Experimentally, Au (Fm-3m) has a density of 19290 kg/m³ (293 K, pure). r²SCAN predicts that Au (Im-3m) has an a-axis length of 3.281 Å, a crystallographic density Dx of 18.52 g/cm3, an average nearest-neighbor distance of 2.841 Å and an average bond length from Au to its 8 closest atoms of 2.841 Å.
GGA-PBE predicts that tetragonal ordered Hf0.75Zr0.25O2 (I-42m, no. 121) has a mean clamped-ion dielectric constant of 5.140.
MACE-MPA-0 (machine-learned potential) gives orthorhombic W2CoNi (Pmmm, no. 47) a lowest Γ-point phonon frequency excluding acoustic modes (imaginary reported as negative) of 60.20 cm^-1.
PBE+D3(BJ) predicts that a sheet of LiGaCl4 (C2/m) (1 layer) has an ionization potential (IP) of 7.75 eV.
GGA-PBE gives the (110) surface of tetragonal TaAl (P4/mmm, no. 123) (thickness t = 11.9 Å) a work function φ of 4.15 eV.
LDA gives a sheet of monoclinic HfSnSe4 (P2/m, no. 10) (1-layer slab) a work function φ of 6.00 eV.
HSEsol predicts that the (010) surface of monoclinic Cu2GeS3 (Cc, no. 9) (thickness t = 16.7 Å) has an ionization potential (IP) of 5.84 eV.
r²SCAN gives neutral In on the Na site (InNa) in cubic Na3AgIn2 (Fd-3m, no. 227) (supercell of 24 atoms) a mean outward relaxation of the nearest neighbours around the defect of -0.057 Å and a max. displacement of host atoms of 0.109 Å.